Computed values

crystal; symmetry; case; method; remark; result; measured
Pd3Sr2; Cmce; -; r2SCAN+D3(BJ)-ATM; -; volume 23.1 Å³ per atom; -
HgBa2AsSb; P-1; neutral Ba monovacancy (8-fold site), 30-atom cell, chemical potentials of the pure elements; HSE06; doubtful: it includes the strain energy of another functional's geometry; E_form 4.72 eV; -
Pt2Au13; P-1; -; r²SCAN; -; "cell length a 5.033 Å; unit-cell parameter b 7.093 Å; lattice parameter c 7.628 Å"; -
AlAuS2; P4_2/m; neutral Al monovacancy, 32-site supercell; HSE06; -; "calculated max. energy gap near E_F 2.659 eV; calculated energy separation between the highest filled and lowest empty states 0.781 eV; net spin magnetic moment per cell 3 Bohr magnetons; largest atomic spin magnetic moment 0.386 Bohr magnetons"; -
Heusler AlCo2Nb; -; -; LDA; -; magnetization M 0.44 μ_B/atom; saturation moment per atom = 0.338 μB (at 4.2 or 5 K)
Rh6HfSi4; P-6m2; Ru atom occupying a Rh lattice site (5-fold site), 1-in-18 replacement; PBEsol; -; D(E) averaged from about 0.4 eV below to about 0.4 eV above E_F 0.407 states/eV per atom; -
Sn6Ge9Si; Cm; neutral Ge monovacancy (site 9 of 9), 32-atom cell, chemical potentials of the pure elements; PBEsol; doubtful: it relaxed to a cell whose proportions differ from the given one's by over 8%; E_form 1.32 eV; -
YLa5Sb6; C2/m; neutral interstitial Cu, 36-atom cell, chemical potentials of the pure elements; vdW-DF3-opt2; doubtful: it includes the strain energy of another functional's geometry; E_form 0.00 eV; -
orthorhombic perovskite OsNaO3; -; (100) surface, 10.7 Å thick layer; HSE06; -; D(E) averaged from about 0.4 eV below to about 0.4 eV above E_F 0.229 states/eV per atom; -
TiPt2Se3Te3; P3m1; -; rVV10; -; "D(E) averaged from about 0.4 eV below to about 0.4 eV above E_F 0.510 states/eV per atom; spin polarisation of the electronic states near the Fermi level 27.68 %; largest atomic spin magnetic moment 0.382 Bohr magnetons"; -
Ni3Pt4CoSi4; Pm; neutral Si monovacancy (next to 2 Co, 4 Ni and 3 Pt), 24-site supercell; r²SCAN; -; "average nearest-neighbor outward relaxation at the defect site 0.006 Å; max. displacement of host atoms 0.226 Å"; -
Mo3V3Sb2; R32; (10-10) surface, 8.1 Å thick layer; LDA; -; E_vac − E_F 4.42 eV; -
Nb3HfCa4N8; R-3m; neutral interstitial C, 32-atom cell, chemical potentials of the pure elements; HSE06; doubtful: it includes the strain energy of another functional's geometry; E_form 3.71 eV; -
AlPt4Sc2Ge; Amm2; neutral Al antisite on the Pt site (next to 1 Al, 2 Ge, 4 Pt and 4 Sc), 24-site supercell; HSE06; -; D(E) averaged from about 0.4 eV below to about 0.4 eV above E_F 0.256 states/eV per atom; -
rhombohedral bismuth(III) selenide; R-3m; Cl atom occupying a Se lattice site (6-fold site), 1-in-21 replacement; LDA; doubtful: it includes the strain energy of another functional's geometry; substitution energy E_sub -0.49 eV; -
rock-salt gadolinium bismuthide; -; -; HSE06; -; magnetization M 3.50 μ_B/atom; -
HMgOF; Pmn2_1; -; SCAN; -; calculated energy band gap 5.85 eV; -
alpha-Ti3C2Si; -; -; SG4; -; D(E) averaged from about 0.4 eV below to about 0.4 eV above E_F 0.304 states/eV per atom; -
Al7La2Mg; P-4m2; Si atom occupying an Al lattice site (site 2 of 5), 1-in-28 replacement; WC; doubtful: it includes the strain energy of another functional's geometry; substitution energy E_sub 0.38 eV; -
Al2CoTi; R-3m; (11-20) surface, 4.1 Å thick layer; EAM (force field); -; surface formation energy 1.40 J m⁻²; -
LaAu2ZnGa; I-4m2; -; PBEsol; without LO-TO splitting; top zone-centre optical mode 182 cm^-1; -
CuNa2CsO2; I4/mmm; neutral Cs monovacancy, 30-atom cell, chemical potentials of the pure elements; r²SCAN; -; E_form 1.43 eV; -
TlYGeBr6; P312; neutral Br monovacancy, 27-site supercell; HISS; doubtful; calculated max. energy gap near E_F 2.014 eV; -
TiRbSe2; C2/c; (001) surface, 8.3 Å thick layer; HSE03; doubtful: it includes the strain energy of another functional's geometry; surface formation energy 0.55 J m⁻²; -